With optB88-vdW, we obtain for CuAl3N2S2 (space group P-4m2) a theoretical band gap Eg of 0.86 eV.
With PBEsol+D3, we obtain for KS (dipotassium disulfide) (space group Immm) a theoretical band gap Eg of 1.53 eV.
Calculations on MgZnGa (space group F-43m) with r²SCAN+rVV10 yield a theoretical band gap Eg of 0.00 eV.
Calculations on Ga5P2As2Sb (space group Imm2) (using the In5P2As2Sb cell parameters) with r²SCAN yield a theoretical band gap Eg of 0.00 eV.
With r²SCAN, we obtain for ScZrZn6 (space group P-6m2) a theoretical band gap Eg of 0.00 eV.
With HSE, we obtain for TiMoInC (space group P63mc) a theoretical band gap Eg of 0.00 eV.
Calculations on Sn5CdSe6 (space group C2/m) (using the Sn5GeSe6 cell parameters) with GGA-PBEsol yield a theoretical band gap Eg of 0.00 eV.
Calculations on Ca2Ga2Se5 (space group P-3m1) (using the Ca2Al2Se5 cell parameters) with M06-SX yield a theoretical band gap Eg of 1.21 eV.
Calculations on TiPtSi (space group P63mc) (using the TiCoSi cell parameters) with HSE yield a theoretical band gap Eg of 0.00 eV.
Calculations on La2AlGaO6 (space group R-3) with vdW-DF3-opt2 yield a theoretical band gap Eg of 4.20 eV.
Calculations on MoNiSi (space group Imma) with SOGGA yield a theoretical band gap Eg of 0.00 eV.
Calculations on Rb2KTeH (space group P4/mmm) (+1% [100] uniaxial strain) with SG4 yield a theoretical band gap Eg of 2.38 eV.